Crystal & Case & Theory & Remark & Nearest-neighbour distance from Ru [Å] \\
\hline
an extra Ru atom in amorphous WO3 & charge 0, mean over cells' lowest sites & r2SCAN & this method missed its lab check; a learned potential made the glass; charge or spin leaves the guest in some cells & 1.91 \\